Formula & Space group & Method & Volume [Å³/atom] \\
\hline
Na2CdGeS4 & Pmn21 & r²SCAN & 25 \\